Relaxed structures from a DFT study of amorphous Ti36W24N40; melt-quenched

They can include metastable forms, forms that only their symmetry keeps from distorting, and reference structures, such as a clean host or a free molecule. Many lattices were held, and may come from another functional. Learned potentials proposed many of the starting structures, and made any amorphous part.

A cell of the glass (56 N, 50 Ti and 34 W atoms), relaxed in PBEsol with its volume free:
140
Lattice="11.8468 0 0 0 11.8468 0 0 0 11.8468" pbc="T T T"
N 6.596 6.075 0.034
Ti 3.189 9.388 0.062
N 9.085 7.544 0.216
Ti 0.41 10.909 0.216
W 1.03 2.024 0.281
Ti 2.542 6.44 0.471
N 7.872 10.064 0.467
Ti 10.217 3.078 0.637
N 4.244 5.061 0.64
Ti 8.777 5.609 0.609
N 0.593 7.227 0.624
Ti 6.197 4.187 0.674
Ti 9.733 9.378 0.711
Ti 8.668 0.136 0.814
N 4.139 10.89 1.187
N 1.665 9.717 1.437
Ti 5.313 6.751 1.5
N 3.578 7.887 1.487
N 0.83 0.527 1.629
N 2.367 2.967 1.623
N 10.622 4.855 1.552
Ti 6.092 10.347 1.573
Ti 5.943 1.553 1.682
N 6.425 8.345 1.78
Ti 3.008 0.892 1.946
N 9.563 1.638 1.888
W 0.19 8.421 2.044
N 7.247 0.136 2.335
W 0.605 4.018 2.445
N 1.975 5.616 2.4
N 8.243 6.03 2.432
N 6.494 3.329 2.485
Ti 3.538 4.382 2.474
Ti 8.192 7.947 2.642
N 10.039 8.713 2.583
Ti 3.415 9.752 2.737
Ti 11.356 1.455 2.81
N 4.538 1.499 2.996
W 0.96 10.887 2.952
Ti 3.2 6.994 3.229
Ti 8.364 1.392 3.445
Ti 6.859 5.12 3.352
W 9.921 5.503 3.421
N 5.051 6.168 3.426
N 5.238 10.268 3.528
Ti 10.205 10.576 3.559
N 2.683 11.602 3.604
N 0.923 2.533 3.844
W 0.742 6.222 3.981
Ti 7.024 10.813 4.025
Ti 5.613 8.292 4.119
N 0.003 9.475 4.114
Ti 5.67 2.756 4.179
N 11.68 0.04 4.364
Ti 4.437 0.112 4.363
N 3.959 3.756 4.372
N 7.598 8.896 4.381
W 10.575 7.982 4.498
N 3.587 8.573 4.475
N 8.86 11.537 4.622
W 11.131 3.587 4.813
W 1.63 8.569 4.805
N 6.353 0.895 4.872
Ti 1.581 0.836 5.046
Ti 2.133 3.629 4.977
N 6.482 4.34 5.3
Ti 4.768 5.367 5.256
W 10.312 0.947 5.447
N 9.349 2.676 5.405
W 8.496 4.407 5.392
Ti 7.845 7.26 5.701
W 8.84 9.705 5.863
N 5.81 7.514 5.962
W 11.781 10.438 6.034
Ti 7.724 0.271 6.223
N 3.554 0.47 6.177
W 10.847 5.875 6.164
W 1.869 5.993 6.282
N 1.519 2.298 6.436
Ti 3.838 8.221 6.483
Ti 5.423 1.316 6.702
N 3.75 6.25 7.035
W 6.138 9.53 6.967
W 2.286 10.897 7.136
N 7.36 2.001 7.251
W 0.973 8.217 7.346
N 4.642 2.932 7.39
W 0.837 3.872 7.445
Ti 6.579 3.851 7.44
N 6.269 11.473 7.494
W 0.23 1.068 7.627
Ti 9.264 2.638 7.555
W 10.245 8.31 7.643
N 4.158 9.749 7.743
W 9.828 11.371 7.739
W 2.948 1.704 7.787
W 8.913 5.772 7.776
W 5.656 6.513 7.782
Ti 3.727 4.507 7.999
W 7.733 8.181 8.454
N 8.203 4.046 8.629
Ti 4.664 11.487 8.722
Ti 7.476 0.692 8.773
Ti 11.657 5.865 8.772
Ti 2.66 6.776 8.932
W 0.055 10.264 8.874
N 5.463 4.667 9.118
Ti 2.738 9.458 9.251
W 4.94 2.567 9.495
Ti 5.222 8.759 9.51
N 6.309 7.088 9.626
W 11.627 2.785 9.683
N 10.717 8.858 9.805
Ti 1.826 0.485 9.888
N 7.205 9.407 9.906
N 5.873 0.804 9.968
W 1.945 4.205 10.03
W 9.575 4.278 10.034
Ti 7.2 5.312 9.983
Ti 9.131 10.164 10.033
W 10.327 0.638 10.084
W 9.755 7.136 10.197
N 1.281 6.104 10.274
N 3.514 7.809 10.464
N 4.433 10.422 10.465
N 8.327 0.321 10.604
Ti 4.768 6.031 10.607
Ti 0.568 8.037 10.595
N 1.427 10.112 10.58
Ti 6.661 10.936 10.854
Ti 7.304 2.052 11.064
W 4.515 0.434 11.498
N 0.383 3.732 11.498
N 8.15 3.847 11.559
Ti 7.226 8.089 11.628
N 10.354 11.055 11.642
N 2.675 1 11.685
N 5.385 2.47 11.689
Ti 11.614 5.538 11.655
Ti 3.539 3.22 11.837

A cell of the glass (56 N, 50 Ti and 34 W atoms), relaxed in PBEsol with its volume free:
140
Lattice="11.8953 0 0 0 11.8953 0 0 0 11.8953" pbc="T T T"
W 10.731 6.951 0.118
N 3.21 3.235 0.168
Ti 0.809 9.173 0.218
N 9.058 11.017 0.152
N 3.555 0.315 0.312
N 3.84 6.019 0.605
Ti 3.991 10.37 0.644
Ti 9.295 9.232 0.661
W 11.696 1.217 0.791
N 0.274 11.046 0.88
W 2.359 4.806 1.163
N 7.624 1.104 1.423
Ti 5.752 6.097 1.413
Ti 2.502 1.688 1.526
W 9.136 4.692 1.527
N 5.815 10.478 1.611
Ti 3.024 7.727 1.703
Ti 6.624 2.825 1.858
N 7.704 6.473 1.989
Ti 6.872 8.562 2.009
W 0.3 6.595 2.068
W 0.109 3.467 2.195
N 1.044 8.447 2.175
N 3.255 9.704 2.32
Ti 10.562 11.263 2.314
N 5.037 7.685 2.406
Ti 1.503 10.527 2.406
Ti 9.197 1.864 2.517
N 10.073 9.355 2.482
N 2.286 3.31 2.65
W 9.432 7.377 2.566
N 5.555 4.718 2.75
N 11.21 1.517 2.819
Ti 6.74 11.884 2.823
N 2.501 0.317 2.887
N 8.171 3.609 2.909
N 5.363 1.62 3.066
Ti 4.259 3.367 3.358
W 4.792 9.463 3.473
N 8.934 11.834 3.499
Ti 7.388 5.388 3.635
N 11.12 7.033 3.826
N 0.119 11.014 3.8
Ti 1.948 4.847 3.935
Ti 11.563 9.021 3.88
N 6.765 9.738 3.86
Ti 0.975 0.866 3.978
Ti 4.564 6.354 3.961
Ti 8.72 9.886 3.971
W 10.771 5.078 4.134
Ti 3.854 0.416 4.209
N 0.356 3.663 4.283
N 2.61 6.711 4.497
W 10.828 2.283 4.742
Ti 8.498 3.32 4.914
W 6.111 1.871 4.957
N 3.694 4.404 4.959
N 6.187 6.288 5.14
N 3.948 10.414 5.091
N 9.031 5.284 5.211
W 6.929 8.177 5.232
W 8.289 0.621 5.32
Ti 9.695 7.394 5.308
N 1.138 8.796 5.291
W 0.701 6.797 5.422
Ti 3.078 8.444 5.367
N 2.415 0.942 5.513
N 10.241 9.452 5.451
Ti 10.854 11.396 5.526
Ti 5.96 10.673 5.666
Ti 5.487 4.518 5.845
Ti 3.332 2.647 6.204
W 0.52 3.931 6.319
Ti 2.97 5.697 6.353
Ti 7.611 5.889 6.529
N 5.356 2.736 6.685
N 11.117 7.192 6.743
N 8.176 7.829 6.724
W 0.876 1.218 6.831
N 0.406 11.117 6.823
Ti 3.314 11.349 6.764
N 3.879 7.493 6.858
Ti 0.011 9.148 6.853
Ti 8.852 9.86 6.938
N 9.402 11.845 6.954
W 9.843 4.484 7.079
W 10.093 1.837 7.18
W 5.571 0.883 7.416
W 7.426 3.008 7.385
N 5.207 10.728 7.642
N 6.361 4.873 7.708
W 0.181 5.87 8.006
Ti 5.014 8.658 7.973
W 9.604 7.119 8.051
Ti 2.461 7.505 8.263
Ti 4.919 3.646 8.502
Ti 8.276 0.246 8.649
N 1.274 9.036 8.618
Ti 1.127 10.974 8.623
W 2.34 4.388 8.683
Ti 2.73 1.475 8.898
N 8.742 10.227 8.929
W 11.744 3.348 8.979
N 6.45 7.832 9.01
N 4.736 1.638 9.282
Ti 7.138 5.804 9.333
W 9.02 2.942 9.45
N 3.965 7.744 9.527
N 2.877 11.436 9.472
N 1.421 6.281 9.593
Ti 4.991 11.42 9.552
N 3.924 4.907 9.749
Ti 0.104 7.936 9.793
Ti 7.981 8.673 9.769
W 11.149 1.106 9.957
Ti 6.591 1.953 10.02
W 9.966 5.324 10.008
N 8.822 6.974 9.961
W 2.935 9.464 10.067
N 0.016 11.157 10.111
Ti 10.096 10.567 10.372
N 7.055 0.168 10.505
Ti 2.954 6.659 10.827
Ti 5.554 7.94 10.764
N 5.003 9.903 10.858
W 1.358 2.765 11.122
W 0.557 5.264 11.181
N 10.779 8.803 11.19
Ti 4.214 1.842 11.271
N 6.361 5.904 11.279
W 1.676 11.838 11.284
W 7.561 4.099 11.383
Ti 4.748 4.544 11.388
W 8.808 1.021 11.58
N 5.938 2.865 11.737
W 10.484 3.314 11.71
N 7.369 8.685 11.805
Ti 8.074 6.801 11.888
N 2.822 8.505 11.857
Ti 6.848 10.617 11.854

A cell of the glass (56 N, 50 Ti and 34 W atoms), relaxed in PBEsol with its volume free:
140
Lattice="11.819 0 0 0 11.819 0 0 0 11.819" pbc="T T T"
N 7.504 11.517 0.047
Ti 2.479 2.926 0.079
Ti 4.098 8.793 0.241
N 5.303 1.127 0.409
W 5.27 3.179 0.411
N 2.152 7.939 0.351
Ti 7.397 1.552 0.67
N 6.456 4.769 0.826
W 6.703 8.447 0.893
Ti 10.135 2.599 1.105
Ti 5.593 11.083 1.164
N 10.304 11.7 1.205
Ti 0.496 0.612 1.312
N 2.538 1.251 1.351
W 10.305 5.37 1.439
N 11.372 8.716 1.362
Ti 1.592 9.686 1.352
W 9.306 8.155 1.55
N 3.611 10.291 1.48
W 1.077 5.051 1.595
Ti 5.19 6.331 1.611
W 8.437 10.686 1.62
W 7.834 5.844 1.843
N 8.584 1.985 2.215
W 4.409 1.696 2.295
W 3.533 4.436 2.33
W 2.591 7.174 2.325
N 11.553 1.971 2.664
W 11.026 10.249 2.755
W 6.078 3.916 2.856
N 1.145 11.014 2.888
W 1.948 2.52 2.98
W 11.717 7.503 2.952
W 4.392 8.821 2.998
Ti 3.129 11.346 3.091
W 9.869 0.731 3.231
N 5.318 0.042 3.259
W 11.377 3.799 3.397
W 6.733 10.205 3.391
Ti 7.196 1.066 3.456
W 8.688 3.611 3.468
W 6.82 7.612 3.471
W 9.611 6.319 3.861
Ti 0.479 0.601 4.19
W 1.806 5.31 4.187
N 1.46 7.353 4.206
W 4.624 6.103 4.359
Ti 9.142 9.007 4.354
N 11.138 9.118 4.469
Ti 1.256 9.695 4.522
N 3.379 9.765 4.495
W 3.869 3.279 4.784
N 5.629 4.455 4.872
N 8.153 7.319 4.899
Ti 7.364 5.454 5.115
Ti 5.174 0.307 5.281
Ti 6.549 2.815 5.449
Ti 2.987 7.93 5.38
N 7.229 1.021 5.484
N 8.405 3.64 5.536
N 10.62 6.256 5.543
W 8.316 11.072 5.631
W 0.923 3.182 5.673
N 0.969 11.309 5.773
W 2.494 1.155 5.911
Ti 9.246 1.711 5.86
Ti 10.207 4.392 5.955
Ti 0.447 6.993 6.334
N 6.421 10.641 6.294
N 4.108 6.561 6.388
N 1.292 8.77 6.459
N 8.87 9.218 6.457
Ti 10.92 9.695 6.466
N 11.044 2.578 6.569
Ti 9.132 7.181 6.644
N 3.65 11.469 6.597
N 10.043 11.618 6.593
W 2.656 5.009 6.674
Ti 4.744 9.869 6.77
N 7.456 5.871 7.003
Ti 11.731 0.683 7.058
Ti 5.516 5.357 7.134
W 4.507 2.671 7.259
Ti 2.024 10.343 7.274
Ti 6.747 0.654 7.515
Ti 7.965 3.803 7.569
N 1.159 5.859 7.719
N 10.868 7.74 7.651
N 9.663 4.766 7.942
Ti 7.374 9.567 7.899
N 8.53 1.864 8.02
N 3.282 3.932 8.335
Ti 4.046 7.377 8.273
N 5.515 8.891 8.311
Ti 10.489 2.843 8.426
Ti 9.362 0.017 8.471
Ti 1.7 2.449 8.49
W 3.74 0.382 8.577
Ti 11.126 5.831 8.645
N 5.527 1.525 8.901
Ti 7.742 6.057 8.93
N 5.621 6.318 8.905
N 11.274 0.95 9.025
N 0.286 3.835 9.078
N 7.472 11.199 9.065
Ti 10.307 8.579 9.3
N 2.345 10.618 9.305
Ti 1.994 5.054 9.38
N 8.177 8.228 9.412
N 7.354 4.211 9.558
W 4.289 9.925 9.589
Ti 0.366 10.925 9.6
Ti 7.44 2.26 9.72
N 2.802 6.853 9.702
Ti 4.231 2.808 9.79
Ti 6.208 7.996 10.017
N 2.71 1.544 10.067
N 10.002 10.728 10.115
Ti 2.107 8.591 10.219
N 10.545 6.742 10.251
N 0.151 8.985 10.275
Ti 5.99 11.811 10.396
Ti 5.774 5.402 10.733
Ti 8.162 10.02 10.654
Ti 10.372 0.903 10.878
Ti 11.783 3.812 10.998
N 4.017 4.348 10.972
N 5.785 9.8 11.133
N 8.831 2.171 11.187
W 8.756 7.042 11.151
N 1.466 4.965 11.41
Ti 2.787 11.751 11.407
W 8.154 4.248 11.453
N 10.091 4.285 11.619
N 5.168 7.141 11.592
W 3.166 6.098 11.694
Ti 11.789 7.423 11.704
N 0.982 11.045 11.679
N 0.006 2.041 11.76
Ti 10.923 10.106 11.792
